First-principles data

r2SCAN gives an α-In2Se3-type monolayer of Al2Te3 (in a form with both metals fourfold, on the polar form's lattice) (remark: not checked against measurements) an energy difference ΔE with respect to the polar phase of 161.87 meV per 5-atom cell.
r²SCAN+rVV10//rev-vdW-DF2 predicts that N(CH3)2 adsorbed on (110)-oriented, Al/Rh-terminated RhAl after prior adsorption of 5.9 P atoms per nm² (slab cell with a surface area of 1.01 nm²) (remark: the same calculation in rev-vdW-DF2 missed its lab check on clean surfaces; the surface itself rearranges) has a formation energy relative to CH4(g), NH3(g) and H2(g) of 1.42 eV and a change in adsorption energy relative to the clean surface (positive = weaker binding) of -0.06 eV.
RPBE//r²SCAN+rVV10 predicts that the reaction O-InMe2* + H → O-InMe* + CH4 (ligand's removal by a hydrogen atom; following O-H* + InMe3 → O-InMe2* + CH4; the grafted In is bonded to one O and one OH of the surface) on (101)-oriented alpha-cristobalite SiO2 with a silanol number of 4.9 OH/nm2 (all single silanols) (A_cell = 1.63 nm²) (remark: not checked against measurements; a lower path may exist; an electron probably moves, or a bond changes, on adsorption; the surface has already gained unpaired spins) has a ΔE‡ relative to the adsorbed reactants of 0.21 eV.
ωB97X-D3(BJ) predicts that the reactant-side complex in the gas-phase protolytic ligand exchange InCl3 + CH3CH(CH3)OH → In(CH3CH(CH3)O)Cl2 + HCl (calculated as a singlet) has a H–Cl distance (bond formed in the reaction) of 2.93 Å and a bond order (Mayer) of the H–Cl bond formed on going from reactants to products of 0.00.